the hexagonal IrMn3 (0001) surface in #194 (4.0 Å slab) was studied in PBE (remark: doubtful), where its electronic DOS in a window of about ±0.2 eV centered on the Fermi energy equals 1.144 states/eV per atom.
Within PBEsol, a Cu substitutional on Co (Cu_Co) in cubic cobalt triphosphide (CoP3) in #204 (1 of 8 replaced) is found to have an electronic DOS in a window of about ±0.4 eV centered on the Fermi energy of 0.205 states/eV per atom.
Within PBEsol, a neutral Ga-on-Al antisite (Ga_Al) in monoclinic AlAs3Ga2 in #4 (24-atom cell, μi = μi(pure element)) is found to have a defect formation enthalpy ΔHf of 0.3 eV.
The (110) facet of cubic cesium hexafluorosilicate (Cs2SiF6) in #225 (9.4 Å slab) was studied in MS2, where its E_vac − E_VBM equals 8.1 eV.
the C54 titanium disilicide (001) surface in #70 (8.6 Å slab) was studied in PBEsol (remark: doubtful: it includes the strain energy of another functional's geometry), where its γ_surf equals 2.2 J/m2.
Within PBE+D3(BJ), a neutral Se-on-Pt antisite (Se_Pt) (site 1 of 3) in trigonal Pt2Se3Te in #164 (36 atoms/cell) is found to have an electronic DOS in a window of about ±0.4 eV centered on the Fermi energy of 0.330 states/eV per atom.
Within PBEsol, the monoclinic CHf2N3V2 (010) surface in #12 (7.7 Å slab) is found to have a work function of 3.7 eV.
Within LDA, the trigonal BeMgO2 (11-20) surface in #156 (6.1 Å slab) (remark: doubtful: it includes the strain energy of another functional's geometry) is found to have a γ_surf of 0.9 J/m2.
the fcc titanium (001) surface (10.3 Å slab) was studied in PBE, where its electronic DOS in a window of about ±0.2 eV centered on the Fermi energy equals 1.985 states/eV per atom.
Within optB88-vdW, a neutral Zr-on-Sr antisite in BaSrZrNbO6 in F-43m (40-atom cell, from the pure elements) (remark: doubtful: it includes the strain energy of another functional's geometry) is found to have a defect formation enthalpy ΔHf of 5.6 eV.
the tetragonal AgAl2Co (110) surface in #123 (8.1 Å slab) was studied in LDA (remark: doubtful: it includes the strain energy of another functional's geometry), where its γ_surf equals 1.8 J/m2.
the orthorhombic Al4As4InSb (010) surface in #44 (8.2 Å slab) was studied in PBE, where its electron affinity χ equals 4.0 eV.
A Ti substitutional on Sn (Ti_Sn) (next to 6 S) in trigonal S3SeSn2 in #156 (+1% (0001) epitaxial strain, dopant fraction 1/8) was studied in HSE06, where its theoretical largest Eg near the Fermi energy equals 0.838 eV and its theoretical energy separation between the highest filled and lowest empty states equals 0.838 eV.
Within AM05, N substituting for O (site 3 of 5) in Ba2SrTi3O9 in Amm2 (5.56% N) is found to have a theoretical largest Eg near the Fermi energy of 1.100 eV and a theoretical energy separation between the highest filled and lowest empty states of 0.272 eV.
Within r2SCAN, monoclinic AlAsGaSb in #6 (remark: doubtful: it includes the strain energy of another functional's geometry) is found to have an alloy formation enthalpy from the R3m parent compounds GaAlSb2 and GaAlAs2 of 38.29 meV atom⁻¹.
Within PBE+D3(BJ), a sheet of AsI3 in P-31m (1 layer) is found to have a theoretical minimum direct energy gap of 2.257 eV.